zircon-type HfSiO4, Cu-on-Hf substitution, 0 charge state, S = 3/2, symmetry close to Cs
functional: PBEsol on HSE06 geometries
remark: a lower, rearranged state exists; the ground state is unsure
N↑ − N↓ summed over all Cu atoms: 0.94 electrons
N↑ − N↓ summed over all Hf atoms: 0.00 electrons
N↑ − N↓ summed over all O atoms: 2.06 electrons
N↑ − N↓ summed over all Si atoms: 0.01 electrons